Computed values

| compound | system | functional | remark | segregation energy from its most stable site in bulk Mo (negative if bound) (most stable site) [eV] |
|---|---|---|---|---|
| Si impurity at the bcc Mo Σ5 (210)[001] symmetric tilt GB | 1.13 solute atoms per nm² | DFT (r2SCAN) | this method missed its lab check | -1.40 |